{"compound": "Pt2Pd7 intermetallic", "space_group": "P-31m, No. 162", "method": "HSE12", "density of states within about 0.4 eV of the Fermi energy [states/eV per atom]": 1.102}
{"compound": "Cd2HgSSe2", "space_group": "I-4m2, No. 119", "system": "(100) slab, film thickness 8.5 Å", "method": "DFT-r2SCAN", "EA [eV]": 4.49}
{"compound": "Fe4RhPt intermetallic", "space_group": "F-43m, No. 216", "system": "point defect O_i^0, 24 atoms/cell", "method": "DFT (LDA)", "density of states within about 0.4 eV of the Fermi energy [states/eV per atom]": 1.133, "degree of spin polarisation around E_F [%]": 13.96, "cell spin magnetic moment [μ_B]": 40.03, "largest on-site spin moment [μ_B]": 2.497}
{"compound": "ilmenite CoTiO3", "system": "(0001) slab, film thickness 4.6 Å", "method": "DFT-r2SCAN", "work function Φ [eV]": 5.50}
{"compound": "HfRhNiZn", "space_group": "I-4m2", "method": "DFT-PBEsol", "elastic stiffness c13 [GPa]": 167.3, "elastic stiffness c33 [GPa]": 242.4, "elastic stiffness c44 [GPa]": 90.80, "ν (Hill average)": 0.347, "polycrystalline longitudinal elastic wave velocity v_l [km s⁻¹]": 4.771, "speed of sound (shear waves, polycrystal) [km s⁻¹]": 2.308}
{"compound": "magnesium tin antimonide Mg4SnSb", "space_group": "P4/mmm, No. 123", "system": "(101) slab, film thickness 3.9 Å", "method": "BEEF-vdW", "remark": "doubtful: it includes the strain energy of another functional's geometry", "surface formation energy [J/m2]": 0.49}
{"compound": "ZrPtSe4", "space_group": "C2/m", "method": "rev-vdW-DF2", "hole effective mass (harmonic mean over directions) [m_0]": 0.607}
{"compound": "Ca2Rh3Zn intermetallic", "space_group": "R-3m, No. 166", "system": "point defect Ca_Zn^0, 24-atom supercell, referenced to the pure elements", "method": "PET-OMAD-S (machine-learned potential)", "E_form [eV]": 1.64}